Computed values

Formula  Method  d_min(adatom–O) at the lowest-energy adsorption site [Å]  Height above the topmost atom of the clean surface at the most stable adsorption site [Å]  q_Bader at the most stable adsorption site [e]  abs(μ_spin) on the adatom (Hirshfeld, lowest site) [μB]
Pd/wurtzite ZnO(10-10) (single adatom, bare surface)  r2SCAN+rVV10  2.05  1.57  0.07  0.00
a single Os adatom on bare α-Al2O3(0001)  r2SCAN+rVV10  2.18  1.61  -0.04  3.71